Ti4CN in I-4m2 (+2% uniaxial strain along [100], other dimensions held) was studied in PBEsol, where its density of states within about 0.2 eV of the Fermi level equals 0.549 states/eV per atom, its energy relative to the unstrained cell equals 5.664 meV/atom and its uniaxial stress, positive in tension equals 7.487 GPa.